We ran rSCAN on C15 MgZn2 (space group Fd-3m) (remark: doubtful) and found that its density of states within about 0.4 eV of the Fermi level is 0.266 states/eV per atom.

When the point defect Ta_Nb in trigonal Hf2 N6 Nb1 Zr3 (space group P3m1) (1 of 4 replaced) is calculated with DFT-PBEsol, the density of states within about 0.4 eV of the Fermi level is 0.282 states/eV per atom.

When orthorhombic C3 Ta2 Ti1 (space group Immm) is calculated with revTPSS, the density of states within about 0.4 eV of the Fermi level is 0.297 states/eV per atom.

When the point defect V_Al (q = 0) (next to 3 Ru) in hexagonal Al6 Ni1 Ru1 (space group P-6m2) (32-atom simulation cell) is calculated with DFT-PBE, the density of states within about 0.4 eV of the Fermi level is 0.298 states/eV per atom.

We ran DFT (r2SCAN) on the point defect Zn_Cu in cubic Cu2 Er1 Y1 (space group Fm-3m) (1 of 16 replaced) (remark: doubtful) and found that its density of states within about 0.4 eV of the Fermi level is 0.923 states/eV per atom and its net spin moment of the cell is 22.52 μB.

We ran DFT-PBEsol on the point defect In_Si in hexagonal Si2 Y1 (space group P6/mmm) (1 of 16 replaced) and found that its density of states within about 0.4 eV of the Fermi level is 0.491 states/eV per atom.

We ran DFT (r2SCAN) on fcc Zn and found that its density of states within about 0.4 eV of the Fermi level is 0.297 states/eV per atom.

When orthorhombic Ag1 Au2 Pd3 (space group Amm2) is calculated with TPSS, the density of states within about 0.4 eV of the Fermi level is 0.573 states/eV per atom.